Computed values

At the PBE0-D3(BJ)//ωB97X-D3(BJ) level, the vapor-phase ligand metathesis of TaH3Cl2 with BH3 giving TaH4Cl and BH2Cl (remark: not checked against measurements) shows a heat of reaction ΔH at 298 K of 107.6 kJ mol⁻¹.

According to PBE0-D3(BJ)//ωB97X-D3(BJ), the gas-phase protolysis Ir(acac)3 + CH3OH → Ir(CH3O)(acac)2 + Hacac (Hacac: acetylacetone (enol), acac: acetylacetonate) (remark: the same calculation in ωB97M-V missed its lab check on transition metals' reaction enthalpies) has a heat of reaction ΔH at 298 K of 166.6 kJ mol⁻¹.

According to PBE0-D3(BJ)//ωB97X-D3(BJ), the gas-phase protolysis Pt(CH3O)(CH3)(cod) + CH3OH → Pt(CH3O)2(cod) + CH4 (cod: 1,5-cyclooctadiene) (remark: the same calculation in ωB97M-V missed its lab check on transition metals' reaction enthalpies) has a heat of reaction ΔH at 298 K of -8.9 kJ mol⁻¹.

At the ωB97M-V//ωB97X-D3(BJ) level, the gas-phase ligand exchange Ni(CH2CHCH2)Cp + SiF4 → NiCpF + SiF3CH2CHCH2 (remark: not checked against measurements) shows a heat of reaction ΔH at 298 K of 110.8 kJ mol⁻¹, a reaction Gibbs free energy (T = 100 °C, p = 1 bar) of 90.7 kJ mol⁻¹, a reaction Gibbs free energy (T = 200 °C, p = 1 bar) of 86.4 kJ mol⁻¹, a reaction Gibbs free energy (T = 300 °C, p = 1 bar) of 82.2 kJ mol⁻¹ and a reaction Gibbs free energy (T = 400 °C, p = 1 bar) of 78.2 kJ mol⁻¹.

At the ωB97M-V//ωB97X-D3(BJ) level, the protonolysis reaction WBr4Cl(g) + HCl(g) → WBr3Cl2(g) + HBr(g) (remark: this method missed its lab check on transition metals' reaction enthalpies; strong spin-orbit coupling is left out) shows a heat of reaction ΔH at 298 K of 1.1 kJ mol⁻¹, a reaction Gibbs free energy (T = 100 °C, p = 1 bar) of -2.0 kJ mol⁻¹, a reaction Gibbs free energy (T = 200 °C, p = 1 bar) of -3.0 kJ mol⁻¹, a reaction Gibbs free energy (T = 300 °C, p = 1 bar) of -4.0 kJ mol⁻¹ and a reaction Gibbs free energy (T = 400 °C, p = 1 bar) of -5.1 kJ mol⁻¹.

At the PBE0-D3(BJ)//ωB97X-D3(BJ) level, the gas-phase insertion B(CH3)3 + SiCl2 → CH3B(CH3)SiCl2CH3 shows a heat of reaction ΔH at 298 K of -147.4 kJ mol⁻¹.

According to PBE0-D3(BJ)//ωB97X-D3(BJ), the gas-phase protolysis Rh(EtCp)(cod) + CH3OH → Rh(CH3O)(cod) + EtCpH (EtCpH: 1-ethylcyclopentadiene, cod: 1,5-cyclooctadiene) (remark: the same calculation in ωB97M-V missed its lab check on transition metals' reaction enthalpies) has a heat of reaction ΔH at 298 K of 161.4 kJ mol⁻¹.

According to ωB97M-V//ωB97X-D3(BJ) (ωB97X-V for some structures), the gas-phase protolysis Ru(Me-amd)2(CO)2 + (CH3)3CNH2 → Ru((CH3)3CNH)(Me-amd)(CO)2 + HMe-amd (HMe-amd: N,N'-dimethylacetamidine, Me-amd: N,N'-dimethylacetamidinate) (remark: this method missed its lab check on transition metals' reaction enthalpies) has a heat of reaction ΔH at 298 K of 112.8 kJ mol⁻¹, a reaction Gibbs free energy (T = 100 °C, p = 1 bar) of 106.3 kJ mol⁻¹, a reaction Gibbs free energy (T = 200 °C, p = 1 bar) of 103.8 kJ mol⁻¹, a reaction Gibbs free energy (T = 300 °C, p = 1 bar) of 101.1 kJ mol⁻¹ and a reaction Gibbs free energy (T = 400 °C, p = 1 bar) of 98.3 kJ mol⁻¹.

According to PBE0-D3(BJ)//ωB97X-D3(BJ), the protonolysis reaction Ta(CH3)3ClF(g) + HF(g) → Ta(CH3)3F2(g) + HCl(g) (remark: the same calculation in ωB97M-V missed its lab check on transition metals' reaction enthalpies) has a heat of reaction ΔH at 298 K of -28.8 kJ mol⁻¹.

At the r2SCAN-D4//ωB97X-D3(BJ) level, the gas-phase protolysis NiCp2 + PH3 → Ni(PH2)Cp + CpH (remark: the same calculation in ωB97M-V missed its lab check on transition metals' reaction enthalpies) shows a heat of reaction ΔH at 298 K of 117.7 kJ mol⁻¹.

At the r2SCAN-D4//ωB97X-D3(BJ) level, the gas-phase protolysis Al(CH3)ClI + HI → AlClI2 + CH4 shows a heat of reaction ΔH at 298 K of -131.6 kJ mol⁻¹.

According to PW6B95-D3(BJ)//ωB97X-D3(BJ), the protonolysis reaction NbCl5(g) + PH3(g) → Nb(PH2)Cl4(g) + HCl(g) (remark: the same calculation in ωB97M-V missed its lab check on transition metals' reaction enthalpies) has a heat of reaction ΔH at 298 K of 63.3 kJ mol⁻¹.